WRu3 (Pmmm) by PBE+SOC → near-Fermi-level density of states (DOS, window half-width ≈ 0.2 eV) 0.942 states/eV per atom, average electron speed at the Fermi level 4.131 10⁵ m/s
Ni₃Au (R3̄m), shear strain of +0.75% between the [11̄00] and [112̄0] directions by LDA → near-Fermi-level density of states (DOS, window half-width ≈ 0.2 eV) 1.575 states/eV per atom, average electron speed at the Fermi level 2.224 10⁵ m/s, spin polarization near EF -75.60 %, largest atomic spin magnetic moment 0.647 μB
In₂BiF (P4/nmm) by PBE+D3 → near-Fermi-level density of states (DOS, window half-width ≈ 0.2 eV) 0.254 states/eV per atom
hcp Ag (P63/mmc) by r2SCAN → near-Fermi-level density of states (DOS, window half-width ≈ 0.2 eV) 0.277 states/eV per atom, average electron speed at the Fermi level 13.77 10⁵ m/s
NaCl-type protactinium nitride by r2SCAN → near-Fermi-level density of states (DOS, window half-width ≈ 0.2 eV) 0.579 states/eV per atom, VRH shear modulus G 98.67 GPa, VRH Young's modulus 259.4 GPa, C11 436.7 GPa, C12 131.5 GPa, C44 73.15 GPa
NbWGe2Si2 (Cm), +1% biaxial strain in the (001) plane by PBE+SOC → near-Fermi-level density of states (DOS, window half-width ≈ 0.2 eV) 0.268 states/eV per atom
ReWS3Te (P3m1) by LDA → near-Fermi-level density of states (DOS, window half-width ≈ 0.2 eV) 0.439 states/eV per atom
TiReSe3Te (P3m1), at 6 GPa by rev-vdW-DF2 → near-Fermi-level density of states (DOS, window half-width ≈ 0.2 eV) 0.880 states/eV per atom
Ta3Nb3Ge2 (R32) by LDA → near-Fermi-level density of states (DOS, window half-width ≈ 0.2 eV) 1.231 states/eV per atom
1T-titanium diselenide by rev-vdW-DF2 → near-Fermi-level density of states (DOS, window half-width ≈ 0.2 eV) 0.313 states/eV per atom, average electron speed at the Fermi level 3.843 10⁵ m/s, VRH shear modulus G 27.38 GPa, VRH Young's modulus 66.78 GPa, C11 112.7 GPa, C12 25.44 GPa [measured: C11 120 GPa (trigonal, single crystal, inelastic neutron scattering), C12 42 GPa (trigonal, single crystal, inelastic neutron scattering)]
BaMo₂As₂ (I4/mmm), same cell size and shape as BaCr₂As₂ by PBE → near-Fermi-level density of states (DOS, window half-width ≈ 0.2 eV) 0.697 states/eV per atom
TiNb (Cmmm) by SCAN → near-Fermi-level density of states (DOS, window half-width ≈ 0.2 eV) 1.625 states/eV per atom, average electron speed at the Fermi level 3.741 10⁵ m/s
AlCu (P4/mmm), -1% (110) biaxial strain by r2SCAN → near-Fermi-level density of states (DOS, window half-width ≈ 0.2 eV) 0.279 states/eV per atom, average electron speed at the Fermi level 9.350 10⁵ m/s, E_strain 2.310 meV per atom, mean in-plane normal stress in the tension-positive convention -2.908 GPa
Ge₂S₂TeSe, isolated sheet, in-plane strain: -1.6%, biaxial by r2SCAN → near-Fermi-level density of states (DOS, window half-width ≈ 0.2 eV) 0.292 states/eV per atom
Au₂In₃Sb (R3m), +2% (0001) biaxial strain by r²SCAN+D3(BJ) → near-Fermi-level density of states (DOS, window half-width ≈ 0.2 eV) 0.348 states/eV per atom
BaCaNb₂O₆ (P4/mmm), shear strain of +3.6% between the [001] and [110] directions by PBE → near-Fermi-level density of states (DOS, window half-width ≈ 0.2 eV) 0.242 states/eV per atom
CaAu₅ (F4̄3m), -2% (111) biaxial strain by vdW-DF → near-Fermi-level density of states (DOS, window half-width ≈ 0.2 eV) 0.319 states/eV per atom
AlB2-type yttrium diboride, uniaxial [11̄00] strain of +1.5%, laterally clamped by LDA → near-Fermi-level density of states (DOS, window half-width ≈ 0.2 eV) 0.322 states/eV per atom, average electron speed at the Fermi level 6.078 10⁵ m/s, E_strain 2.889 meV per atom, longitudinal stress in uniaxial tension (+) or compression (−) 5.410 GPa
TiWZrC₂ (R3m) by r2SCAN → near-Fermi-level density of states (DOS, window half-width ≈ 0.2 eV) 0.296 states/eV per atom
PtMn2 (Immm) by rSCAN (remark: not the ground state) → near-Fermi-level density of states (DOS, window half-width ≈ 0.2 eV) 0.422 states/eV per atom, average electron speed at the Fermi level 5.450 10⁵ m/s, spin polarization near EF -29.88 %, largest atomic spin magnetic moment 4.056 μB
AuAgSn₃ (C2), shear strain of +1.2% between the [001] and [010] directions by WC → near-Fermi-level density of states (DOS, window half-width ≈ 0.2 eV) 0.378 states/eV per atom, E_strain 0.145 meV per atom, shearing stress (τ) 0.180 GPa
V₂S₃Se, isolated sheet, same cell size and shape as Mo₂S₃Se by PBEsol → near-Fermi-level density of states (DOS, window half-width ≈ 0.2 eV) 0.525 states/eV per atom, spin polarization near EF -12.35 %, largest atomic spin magnetic moment 0.720 μB
Pt₂Bi (P4/nmm), +0.5% (100) biaxial strain by r²SCAN+rVV10 → near-Fermi-level density of states (DOS, window half-width ≈ 0.2 eV) 0.457 states/eV per atom
PbSiH₈ (Amm2) by PBEsol → near-Fermi-level density of states (DOS, window half-width ≈ 0.2 eV) 0.145 states/eV per atom